Formula & Space group & Functional & Average energy of the filled W d states [eV] \\
\hline
hexagonal ditungsten trinitride & - & r2SCAN meta-GGA & -4.41 \\
W2C & Pbcn & r2SCAN meta-GGA & -3.98 \\